{"formula": "B at the (11-24)[1-100] symmetric tilt grain boundary in hcp Ru", "case": "interstitial, 1.55 solute atoms per nm²", "xc": "r²SCAN + Landauer transport", "remark": "this method missed its lab check on pure metals' clean boundaries; may not be converged", "solute contribution to the specific grain boundary resistance [fΩ m²]": -0.045, "RA [fΩ m²]": 0.698, "average probability of electron reflection [%]": 55.1, "Landauer conductance per unit cross-sectional area [×10¹⁵ S/m²]": 0.7904}
{"formula": "Ti at the Σ5 (310)[001] symmetric tilt grain boundary in fcc Cu", "case": "substituting for Cu, 4.95 solute atoms per nm²", "xc": "r²SCAN + Landauer transport", "remark": "this method missed its lab check on pure metals' clean boundaries; may not be converged", "solute contribution to the specific grain boundary resistance [fΩ m²]": 0.406, "RA [fΩ m²]": 0.559, "average probability of electron reflection [%]": 39.0, "Landauer conductance per unit cross-sectional area [×10¹⁵ S/m²]": 0.6979}
{"formula": "interstitial O at the asymmetric 48.9° Σ51 (1 4̄ 0)/(1̄0 2̄ 7) grain boundary in bcc Mo", "case": "site ranked 89 of 121 from the most stable by a learned potential, 0.81 solute atoms per nm²", "xc": "r²SCAN + Landauer transport", "remark": "this method missed its lab check on pure metals' clean boundaries", "solute contribution to the specific grain boundary resistance [fΩ m²]": 0.026, "RA [fΩ m²]": 1.05, "mean electron reflectivity seen from the (1 4̄ 0) grain [%]": 57.0, "mean electron reflectivity seen from the (1̄0 2̄ 7) grain [%]": 54.8, "Landauer conductance per unit cross-sectional area [×10¹⁵ S/m²]": 0.5348}